DFT results

Compound, Symmetry, System, Functional, Remark, Result
InGaPAs, P4̄m2, "Se_{P} (next to 4 In), 1 in 8", r²SCAN, -, cell length a 4.109 angstrom; c 11.67 angstrom; avg. dopant–NN distance (4 neighbors) 2.714 angstrom; atomic volume change ΔΩ/Ω0 1.833 %
Mg₄La₂PtCu, Amm2, -, r²SCAN, -, cell length a 8.228 angstrom; lattice parameter b 4.400 angstrom; c 10.35 angstrom; ρ 5.615 g/cc; average nearest-neighbour interatomic distance 2.829 angstrom; smallest interatomic separation 2.777 angstrom
CsCl₂, I4/mmm, -, r²SCAN, -, cell length a 4.775 angstrom; c 20.76 angstrom
davemaoite (calcium metasilicate), Pm3̄m, "B_{Si}, 1 in 8", r²SCAN, doubtful: the cell's symmetry or starting geometry may have kept it from a lower structure, cell length a 3.559 angstrom; avg. dopant–NN distance (6 neighbors) 1.763 angstrom; atomic volume change ΔΩ/Ω0 -1.037 %
Ga3AlBAs5, Imm2, "Pb substituting for Al, 1 in 5", r²SCAN, -, cell length a 3.891 angstrom; lattice parameter b 3.901 angstrom; c 27.91 angstrom; avg. dopant–NN distance (4 neighbors) 2.658 angstrom; atomic volume change ΔΩ/Ω0 1.573 %
Ga₅Al₃As₇Sb, Pm, "Be_{Al} (site 1 of 3), 1 in 6", r²SCAN, -, cell length a 7.008 angstrom; lattice parameter b 3.996 angstrom; c 13.39 angstrom; avg. dopant–NN distance (4 neighbors) 2.307 angstrom; atomic volume change ΔΩ/Ω0 -1.800 %
Mn₂Fe₂Co₃, Imm2, -, GGA-PBEsol, doubtful, cell length a 2.433 angstrom; lattice parameter b 3.463 angstrom; c 17.04 angstrom; ρ 9.213 g/cc; average nearest-neighbour interatomic distance 2.409 angstrom; smallest interatomic separation 2.383 angstrom
Cu2GeTe3, Cm, "C substituting for Ge, 1 in 5", r²SCAN, -, cell length a 7.221 angstrom; lattice parameter b 12.48 angstrom; c 4.267 angstrom; avg. dopant–NN distance (4 neighbors) 2.289 angstrom; atomic volume change ΔΩ/Ω0 -3.582 %